compound & space group & method & remark & result & lab value \\
\hline
GaAlN2 & P3m1 & r2SCAN & - & lattice thermal conductivity along a at 300 K by the Boltzmann equation in r2SCAN 212.93 W/(m K); lattice thermal conductivity along b at 300 K by the Boltzmann equation in r2SCAN 212.93 W/(m K); lattice thermal conductivity along c at 300 K by the Boltzmann equation in r2SCAN 132.81 W/(m K); free path beyond which half of the heat is carried at 300 K by the Boltzmann equation in r2SCAN 527.8 nm; mean lattice thermal conductivity with one isotope of each element at 300 K by the Boltzmann equation in r2SCAN 199.67 W/(m K); share of the heat-carrying phonons' scattering that is by four-phonon collisions at 300 K by the Boltzmann equation in r2SCAN 2.7 % & - \\
double perovskite Sr$_{2}$YSbO$_{6}$ & - & r2SCAN & - & lattice thermal conductivity along a at 300 K by the Boltzmann equation in r2SCAN 3.24 W/(m K); lattice thermal conductivity along b at 300 K by the Boltzmann equation in r2SCAN 3.26 W/(m K); lattice thermal conductivity along c at 300 K by the Boltzmann equation in r2SCAN 3.42 W/(m K); free path beyond which half of the heat is carried at 300 K by the Boltzmann equation in r2SCAN 31.9 nm; mean lattice thermal conductivity with one isotope of each element at 300 K by the Boltzmann equation in r2SCAN 3.36 W/(m K); share of the heat-carrying phonons' scattering that is by four-phonon collisions at 300 K by the Boltzmann equation in r2SCAN 9.6 % & - \\
tetragonal Ag2 Al1 B1 S4 & I$\bar{4}$, #82 & r²SCAN+rVV10 & - & lattice thermal conductivity along a at 300 K by the Boltzmann equation in r2SCAN 1.29 W/(m K); lattice thermal conductivity along b at 300 K by the Boltzmann equation in r2SCAN 1.29 W/(m K); lattice thermal conductivity along c at 300 K by the Boltzmann equation in r2SCAN 1.13 W/(m K); free path beyond which half of the heat is carried at 300 K by the Boltzmann equation in r2SCAN 4.9 nm; mean lattice thermal conductivity with one isotope of each element at 300 K by the Boltzmann equation in r2SCAN 1.25 W/(m K); share of the heat-carrying phonons' scattering that is by four-phonon collisions at 300 K by the Boltzmann equation in r2SCAN 27.9 % & - \\
KAuSe2 & P4/mbm & r²SCAN+rVV10 & - & lattice thermal conductivity along a at 300 K by the Boltzmann equation in r2SCAN 0.83 W/(m K); lattice thermal conductivity along b at 300 K by the Boltzmann equation in r2SCAN 0.83 W/(m K); lattice thermal conductivity along c at 300 K by the Boltzmann equation in r2SCAN 7.66 W/(m K); free path beyond which half of the heat is carried at 300 K by the Boltzmann equation in r2SCAN 19.4 nm; mean lattice thermal conductivity with one isotope of each element at 300 K by the Boltzmann equation in r2SCAN 3.14 W/(m K); share of the heat-carrying phonons' scattering that is by four-phonon collisions at 300 K by the Boltzmann equation in r2SCAN 12.7 % & - \\
tetragonal zirconium(IV) silicate & I4$_{1}$/amd, #141 & r2SCAN & - & lattice thermal conductivity along a at 300 K by the Boltzmann equation in r2SCAN 20.20 W/(m K); lattice thermal conductivity along b at 300 K by the Boltzmann equation in r2SCAN 20.20 W/(m K); lattice thermal conductivity along c at 300 K by the Boltzmann equation in r2SCAN 24.16 W/(m K); free path beyond which half of the heat is carried at 300 K by the Boltzmann equation in r2SCAN 54.7 nm; mean lattice thermal conductivity with one isotope of each element at 300 K by the Boltzmann equation in r2SCAN 21.94 W/(m K); share of the heat-carrying phonons' scattering that is by four-phonon collisions at 300 K by the Boltzmann equation in r2SCAN 4.0 % & thermal conductivity = 0.0401 W/(cm K) (zircon, single crystal, in the basal plane, 318.7 K, natural crystal with some impurity), thermal conductivity = 4.05 W/(m K) (zircon, single crystal, along c, 311 K, natural mineral, high vacuum apparatus) \\
BeHgSn2As4 & I-42m & r²SCAN+rVV10 & - & lattice thermal conductivity along a at 300 K by the Boltzmann equation in r2SCAN 6.72 W/(m K); lattice thermal conductivity along b at 300 K by the Boltzmann equation in r2SCAN 6.72 W/(m K); lattice thermal conductivity along c at 300 K by the Boltzmann equation in r2SCAN 4.68 W/(m K); free path beyond which half of the heat is carried at 300 K by the Boltzmann equation in r2SCAN 52.6 nm; mean lattice thermal conductivity with one isotope of each element at 300 K by the Boltzmann equation in r2SCAN 6.20 W/(m K); share of the heat-carrying phonons' scattering that is by four-phonon collisions at 300 K by the Boltzmann equation in r2SCAN 19.6 % & - \\
tetragonal Ag1 Ca1 F4 & I4/mcm, #140 & r2SCAN & without scattering by spins & lattice thermal conductivity along a at 300 K by the Boltzmann equation in r2SCAN 3.74 W/(m K); lattice thermal conductivity along b at 300 K by the Boltzmann equation in r2SCAN 3.74 W/(m K); lattice thermal conductivity along c at 300 K by the Boltzmann equation in r2SCAN 4.72 W/(m K); mean lattice thermal conductivity with one isotope of each element at 300 K by the Boltzmann equation in r2SCAN 4.07 W/(m K); lattice thermal conductivity in its best direction at 300 K by the Boltzmann equation in r2SCAN 4.72 W/(m K) & - \\
orthorhombic Ba3 O7 Ti2 & Fmm2, #42 & r2SCAN & - & lattice thermal conductivity along a at 300 K by the Boltzmann equation in r2SCAN 5.05 W/(m K); lattice thermal conductivity along b at 300 K by the Boltzmann equation in r2SCAN 2.81 W/(m K); lattice thermal conductivity along c at 300 K by the Boltzmann equation in r2SCAN 4.41 W/(m K); free path beyond which half of the heat is carried at 300 K by the Boltzmann equation in r2SCAN 41.8 nm; mean lattice thermal conductivity with one isotope of each element at 300 K by the Boltzmann equation in r2SCAN 4.10 W/(m K); share of the heat-carrying phonons' scattering that is by four-phonon collisions at 300 K by the Boltzmann equation in r2SCAN 7.0 % & - \\
YV3O9 & P21/m & r2SCAN & - & lattice thermal conductivity along a at 300 K by the Boltzmann equation in r2SCAN 1.69 W/(m K); lattice thermal conductivity along b at 300 K by the Boltzmann equation in r2SCAN 2.87 W/(m K); lattice thermal conductivity along c at 300 K by the Boltzmann equation in r2SCAN 1.99 W/(m K); free path beyond which half of the heat is carried at 300 K by the Boltzmann equation in r2SCAN 5.6 nm; mean lattice thermal conductivity with one isotope of each element at 300 K by the Boltzmann equation in r2SCAN 2.15 W/(m K); share of the heat-carrying phonons' scattering that is by four-phonon collisions at 300 K by the Boltzmann equation in r2SCAN 12.0 % & - \\
monoclinic Al1 O5 Sr1 Ta1 & C2/c, #15 & r2SCAN & - & lattice thermal conductivity along a at 300 K by the Boltzmann equation in r2SCAN 4.80 W/(m K); lattice thermal conductivity along b at 300 K by the Boltzmann equation in r2SCAN 3.13 W/(m K); lattice thermal conductivity along c at 300 K by the Boltzmann equation in r2SCAN 4.46 W/(m K); free path beyond which half of the heat is carried at 300 K by the Boltzmann equation in r2SCAN 16.1 nm; mean lattice thermal conductivity with one isotope of each element at 300 K by the Boltzmann equation in r2SCAN 4.38 W/(m K); share of the heat-carrying phonons' scattering that is by four-phonon collisions at 300 K by the Boltzmann equation in r2SCAN 11.4 % & - \\
orthorhombic Cs2 Pd3 S4 & Fmmm, #69 & r2SCAN & - & lattice thermal conductivity along a at 300 K by the Boltzmann equation in r2SCAN 3.96 W/(m K); lattice thermal conductivity along b at 300 K by the Boltzmann equation in r2SCAN 3.68 W/(m K); lattice thermal conductivity along c at 300 K by the Boltzmann equation in r2SCAN 0.41 W/(m K); free path beyond which half of the heat is carried at 300 K by the Boltzmann equation in r2SCAN 13.5 nm; mean lattice thermal conductivity with one isotope of each element at 300 K by the Boltzmann equation in r2SCAN 2.80 W/(m K); share of the heat-carrying phonons' scattering that is by four-phonon collisions at 300 K by the Boltzmann equation in r2SCAN 15.3 % & - \\
orthorhombic Be2 Cd1 Se3 & Fdd2, #43 & r²SCAN+rVV10 & - & lattice thermal conductivity along a at 300 K by the Boltzmann equation in r2SCAN 6.77 W/(m K); lattice thermal conductivity along b at 300 K by the Boltzmann equation in r2SCAN 6.58 W/(m K); lattice thermal conductivity along c at 300 K by the Boltzmann equation in r2SCAN 6.89 W/(m K); free path beyond which half of the heat is carried at 300 K by the Boltzmann equation in r2SCAN 221.4 nm; mean lattice thermal conductivity with one isotope of each element at 300 K by the Boltzmann equation in r2SCAN 6.94 W/(m K); share of the heat-carrying phonons' scattering that is by four-phonon collisions at 300 K by the Boltzmann equation in r2SCAN 9.1 % & - \\
cubic Ru1 Sb1 Ta1 & F$\bar{4}$3m, #216 & r2SCAN & - & lattice thermal conductivity along a at 300 K by the Boltzmann equation in r2SCAN 22.43 W/(m K); lattice thermal conductivity along b at 300 K by the Boltzmann equation in r2SCAN 22.43 W/(m K); lattice thermal conductivity along c at 300 K by the Boltzmann equation in r2SCAN 22.43 W/(m K); free path beyond which half of the heat is carried at 300 K by the Boltzmann equation in r2SCAN 55.3 nm; mean lattice thermal conductivity with one isotope of each element at 300 K by the Boltzmann equation in r2SCAN 22.74 W/(m K); share of the heat-carrying phonons' scattering that is by four-phonon collisions at 300 K by the Boltzmann equation in r2SCAN 2.6 % & - \\
rhombohedral Li2 Nb1 O6 Ta1 & R3, #146 & r2SCAN & - & lattice thermal conductivity along a at 300 K by the Boltzmann equation in r2SCAN 4.42 W/(m K); lattice thermal conductivity along b at 300 K by the Boltzmann equation in r2SCAN 4.42 W/(m K); lattice thermal conductivity along c at 300 K by the Boltzmann equation in r2SCAN 5.87 W/(m K); free path beyond which half of the heat is carried at 300 K by the Boltzmann equation in r2SCAN 20.5 nm; mean lattice thermal conductivity with one isotope of each element at 300 K by the Boltzmann equation in r2SCAN 4.92 W/(m K); share of the heat-carrying phonons' scattering that is by four-phonon collisions at 300 K by the Boltzmann equation in r2SCAN 6.6 % & - \\
Ag2MgGeSe4 & I-4 & r2SCAN & - & lattice thermal conductivity along a at 300 K by the Boltzmann equation in r2SCAN 0.54 W/(m K); lattice thermal conductivity along b at 300 K by the Boltzmann equation in r2SCAN 0.54 W/(m K); lattice thermal conductivity along c at 300 K by the Boltzmann equation in r2SCAN 0.46 W/(m K); free path beyond which half of the heat is carried at 300 K by the Boltzmann equation in r2SCAN 6.5 nm; mean lattice thermal conductivity with one isotope of each element at 300 K by the Boltzmann equation in r2SCAN 0.52 W/(m K); share of the heat-carrying phonons' scattering that is by four-phonon collisions at 300 K by the Boltzmann equation in r2SCAN 32.2 % & - \\
tetragonal Ga2 O6 Sr3 & I4/mmm, #139 & r2SCAN & - & lattice thermal conductivity along a at 300 K by the Boltzmann equation in r2SCAN 6.20 W/(m K); lattice thermal conductivity along b at 300 K by the Boltzmann equation in r2SCAN 6.20 W/(m K); lattice thermal conductivity along c at 300 K by the Boltzmann equation in r2SCAN 4.52 W/(m K); free path beyond which half of the heat is carried at 300 K by the Boltzmann equation in r2SCAN 17.1 nm; mean lattice thermal conductivity with one isotope of each element at 300 K by the Boltzmann equation in r2SCAN 5.65 W/(m K); share of the heat-carrying phonons' scattering that is by four-phonon collisions at 300 K by the Boltzmann equation in r2SCAN 7.3 % & - \\